Simulation summary

barium oxide (Ba₄O₃) (space group P4̄3m, No. 215); PBEsol; longitudinal sound velocity v_l (polycrystalline) 3.234 km s⁻¹; polycrystalline transverse sound velocity 1.464 km s⁻¹; Debye temperature from elastic constants 157.1 K